(111)-oriented polar orthorhombic HfO2 (space group Pca2_1) between short-circuited (0001)-oriented ruthenium electrodes, 6 cation planes thick, hcp Ru strained to fit the film, abrupt single-domain model, polarization counted from cubic fluorite, with 1/2 F added for each outermost cation at its top interface, polarized away from the top interface, at the interface that the polarization points away from / r2SCAN+rVV10 (remark: not checked against measurements) / number of contacts per unit area between film Hf and electrode Ru atoms: 13.4 per nm² / length of the shortest contact between hafnium in the film and ruthenium in the electrode: 3.51 Å / average Hf(film)–Ru(electrode) bond length: 3.70 Å
interstitial O in amorphous In-Ga oxide (In:Ga = 3:1), at a site where it rests at charge 0 as a peroxide ion, with O bonded to Ga at 2.07 Å, In at 2.25 Å, In at 2.61 Å, and O bonded to In at 2.05 Å, In at 2.19 Å / DD-PBE0 (remark: a learned potential made the glass; not checked against measurements, and a related check on crystals missed; a single hole may be bound too weakly; one site in one model; includes a lasting rearrangement of the glass; a lower form of another sort isn't counted) / (−1/−2) thermodynamic transition level below the conduction band edge: 1.14 eV / (−1/−2) thermodynamic transition level above the valence band edge: 1.87 eV
8-formula-unit SrZrO3 perovskite supercell with 6 Hf substituted for Zr, single quasirandom supercell with P21/m symmetry at zero stress / r2SCAN+rVV10 (remark: not checked against measurements) / average length of the bonds to strontium: 2.683 Å / length of the shortest bond to any strontium atom: 2.502 Å / effective coordination number of Sr: 8.1 / maximum deviation of strontium from its ideal crystallographic position: 0.17 Å / average length of the bonds to hafnium: 2.079 Å / length of the shortest bond to any hafnium atom: 2.076 Å
In-Ga-Zn oxide (amorphous, 1:4:1 metal atomic ratio), O atom (bonded to 2 Ga and 1 Zn; to 1 In, 1 Ga and 1 Zn without the defect; 2.60 Å from the defect) at interstitial H (charge -1; as H on metal; nearest metals Zn at 1.8 Å, In at 1.9 Å, Ga at 2.9 Å, Zn at 2.9 Å and In at 3.1 Å) / r2SCAN (remark: not checked against measurements; a learned potential made the glass; usually not the lowest form at this charge; without the cell's charged background, about 0.2 eV higher per unit of positive charge; with the core hole its sign may differ) / O 1s binding energy shift in the initial-state approximation, relative to the O mean in the pristine film: -0.71 eV / initial-state contribution to the O 1s binding energy shift, referenced to the same atom with no defect present: -0.32 eV
bare Mo(110), band of the symmetric C-H stretch of CH3 bonded to C (2 modes per cell) at the reacting site after the step AlMe2(OiPr) → AlMe(OiPr)* + Me*, 1.1 nm² cell / rev-vdW-DF2 (remark: the product may have lower forms) / mean internuclear distance r of the bonds taking part in the stretch: 1.103 Å
tetragonal (P42/nmc) phase of Hf0.25Zr0.75O2 doped with Y on 6.25% of cation sites, with 1.56% of the O sites vacant for charge compensation, 0 GPa, Zr23Hf7Y2O63 quasirandom supercell, single configuration / r2SCAN+rVV10 (remark: this method missed its lab check) / one third of the trace of the static dielectric tensor at fixed strain: 45.1 / minimum principal static dielectric constant (clamped, constant strain): 20.8 / intermediate principal value of the clamped static dielectric tensor: 54.2 / highest principal component of the static clamped-strain permittivity: 60.3
gas-phase abstraction Ru(C2H5)Cp(CO)2 + F → Ru(C2H4)Cp(CO)2 + HF / ωB97X-D3(BJ) / q_Hirshfeld(Ru) in product 1: 0.32 e / length of the newly formed F–H bond in the second product: 0.93 Å / MBO of the newly formed F–H bond in product 2: 0.97 / Hirshfeld (stockholder) charge on the second product's F atom: -0.22 e
Ga_Hf defect near the interface between amorphous HfO2 and the amorphous In3GaZn2O8 beneath it, a-In3GaZn2O8 side, 0.1 Å from interface 1, site with 6 O nearest neighbors / HISS (remark: one site in one model; shallow levels aren't counted) / stable defect charge at EF − EV = 0, with EV that of a-In3GaZn2O8: 1 e / most stable charge state when EF lies at the CBM of a-In3GaZn2O8: -1 e